DFT results

| Crystal | Space group | System | Theory | Formation energy [eV] |
|---|---|---|---|---|
| Sc$_3$TiN$_4$ | Cmmm, No. 65 | neutral nitrogen interstitial (N$_{i}$), 32-atom cell, chemical potentials of the pure elements | PBEsol | 3.5 |
| Ca$_2$RhPt$_3$ | R-3m, No. 166 | neutral vacant calcium site (Va$_{Ca}$), 24-atom cell, chemical potentials of the pure elements | PET-MAD-S 1.6 (machine-learned potential) | 3.3 |